Computed values

Sc$_{4}$Cu$_{2}$Ga$_{5}$ [P2/m] was studied in r²SCAN, where its interband ε2 (0.5 eV) equals 75, its interband ε2 (0.75 eV) equals 51, its interband ε2 (1 eV) equals 34, its interband ε2 (1.25 eV) equals 21, its interband ε2 (1.5 eV) equals 18 and its interband ε2 (2 eV) equals 16.